DFT results

Compound & Symmetry & System & Functional & Remark & Result \\
\hline
Ni3Cu & Pmm2 & Au substituting for Ni (site 1 of 3), 1 in 24 & r²SCAN+rVV10 & - & DOS within ~0.4 eV of E_F 1.062 states/eV per atom; spin polarization P close to the Fermi level -69.13 %; net spin magnetization integrated over the cell 14.69 μB; highest spin moment of any atom 0.758 μB \\
Co2Pt2Ni5 & C2/m & - & PBEsol & - & DOS within ~0.4 eV of E_F 1.300 states/eV per atom; spin polarization P close to the Fermi level -59.30 %; G_VRH 109.0 GPa; Young's modulus (Voigt–Reuss–Hill average) 284.1 GPa; highest spin moment of any atom 1.832 μB; VRH Poisson's ratio 0.303 \\
La₂ScIr₄Sb₃ & C222 & Cu substituting for Ir (Cu_Ir) (site 1 of 3), on 1 of 12 sublattice sites & HSE06 & - & DOS within ~0.4 eV of E_F 0.407 states/eV per atom \\
Nb₆C₅N & P3̄1m & - & PBEsol & - & DOS within ~0.4 eV of E_F 0.428 states/eV per atom; G_VRH 143.9 GPa; Young's modulus (Voigt–Reuss–Hill average) 375.4 GPa; elastic tensor component C11 570.1 GPa; elastic tensor component C12 182.8 GPa; elastic tensor component C13 194.3 GPa \\
Hf2TaS5Te & P3m1 & Se substituting for S (site 4 of 5), 1 in 20 & TASK & - & DOS within ~0.4 eV of E_F 0.290 states/eV per atom \\
Au₆Ag₂Ge & Cmmm & - & TM & doubtful: the cell's symmetry or starting geometry may have kept it from a lower structure & DOS within ~0.4 eV of E_F 0.337 states/eV per atom \\
ruthenium & - & - & r²SCAN+SOC & - & DOS within ~0.4 eV of E_F 0.789 states/eV per atom \\
Sc₃Pt₂Zn₉ & C2/m & neutral Zn vacancy defect (v_Zn) (8-fold site), 28-atom host supercell & HSE06 & - & DOS within ~0.4 eV of E_F 0.424 states/eV per atom \\
Co₉B₂Si₄ & I4̄2m & - & HSE03 & - & DOS within ~0.4 eV of E_F 0.238 states/eV per atom; spin polarization P close to the Fermi level 10.94 %; highest spin moment of any atom 1.099 μB \\
Nb₄AlB & P4/mcc & neutral N interstitial (Nᵢ), 24-atom host supercell & HSEsol & - & DOS within ~0.4 eV of E_F 0.383 states/eV per atom \\
TaTi₂SnSe₈ & P3m1 & - & r²SCAN+D3(BJ) & - & DOS within ~0.4 eV of E_F 0.331 states/eV per atom \\
TaIr2Co & Ama2 & - & BLYP & - & DOS within ~0.4 eV of E_F 0.677 states/eV per atom \\
BaMgPdZn & R3m & Ca substituting for Mg, 1 in 8 & MS1 & - & DOS within ~0.4 eV of E_F 0.544 states/eV per atom \\
HfZrTi2N4 & R-3m & Ta substituting for Hf, 1 in 4 & r²SCAN & - & DOS within ~0.4 eV of E_F 0.383 states/eV per atom \\
IrIn₃ & Pnma & - & r²SCAN+D3(BJ)-ATM & - & DOS within ~0.4 eV of E_F 0.355 states/eV per atom \\
PtPd₄Cu₃ & Pmma & - & r²SCAN+SOC & - & DOS within ~0.4 eV of E_F 0.830 states/eV per atom \\
Ta₃W₅ & Im3̄m & neutral N interstitial (Nᵢ), 32-atom host supercell & r²SCAN+SOC & - & DOS within ~0.4 eV of E_F 0.428 states/eV per atom \\
VTaNbC₃ & P3m1 & Hf substituting for vanadium (Hf_V) (site 1 of 2), dopant: Hf, 16.7% & r²SCAN+SOC & - & DOS within ~0.4 eV of E_F 0.404 states/eV per atom \\
Pt₂CuAl & P4/mmm & Ge substituting for Pt (Ge_Pt), on 1 of 16 sublattice sites & HSE06 & - & DOS within ~0.4 eV of E_F 0.215 states/eV per atom \\
Au3Cu5Sn8 & P-3m1 & - & HSE06 & - & DOS within ~0.4 eV of E_F 0.290 states/eV per atom \\
L12 TaRh₃ & - & Pb substituting for Rh (Pb_Rh), on 1 of 24 sublattice sites & r²SCAN+rVV10 & - & DOS within ~0.4 eV of E_F 0.525 states/eV per atom \\
Sr₂Pd₃ & C2/c & Ba substituting for Sr (Ba_Sr), on 1 of 12 sublattice sites & r²SCAN & - & DOS within ~0.4 eV of E_F 0.281 states/eV per atom \\
Ba₂Pd₄GaSb₃ & P4̄m2 & neutral Sb vacancy defect (v_Sb) (4-fold site), 30-atom host supercell & HSE06 & - & DOS within ~0.4 eV of E_F 0.470 states/eV per atom \\
YRh₅SnP₂ & P4/mmm & Ga substituting for Sn (Ga_Sn), on 1 of 4 sublattice sites & SG4 & - & DOS within ~0.4 eV of E_F 0.477 states/eV per atom \\
InGa3As3Sb & R3m & - & r²SCAN & - & DOS within ~0.4 eV of E_F 0.069 states/eV per atom \\
CaPtPdAl₂ & P4/nmm & neutral Al vacancy defect (v_Al) (5-fold site), 30-atom host supercell & HSEsol & - & DOS within ~0.4 eV of E_F 0.362 states/eV per atom \\
2H-niobium disulfide & - & W substituting for Nb (W_Nb), on 1 of 8 sublattice sites & r²SCAN-L & doubtful: the cells may differ in a second way, such as a distortion that only some of them made, so their differences needn't come from the stated change & DOS within ~0.4 eV of E_F 0.614 states/eV per atom \\
BaYCo2O5 & P4/mmm & neutral Ba vacancy, 36-atom cell & PBEsol & - & DOS within ~0.4 eV of E_F 0.706 states/eV per atom; spin polarization P close to the Fermi level -46.75 %; net spin magnetization integrated over the cell 9.395 μB; highest spin moment of any atom 0.977 μB \\
Fe₄Co₅Ni₇ & P2/m & - & HSE06 & - & DOS within ~0.4 eV of E_F 0.278 states/eV per atom; spin polarization P close to the Fermi level -27.49 %; highest spin moment of any atom 3.336 μB \\
Ti₄SiC₂Sb & P6̄m2 & neutral C vacancy defect (v_C), 32-atom host supercell & r²SCAN+SOC & - & DOS within ~0.4 eV of E_F 0.555 states/eV per atom \\
Nb₆WAl & Pm3̄ & neutral Al-on-W antisite defect (Al_W), 32-atom host supercell & r²SCAN & - & DOS within ~0.4 eV of E_F 0.862 states/eV per atom \\
Ti4Nb3 & P21/m & - & WC & - & DOS within ~0.4 eV of E_F 1.546 states/eV per atom \\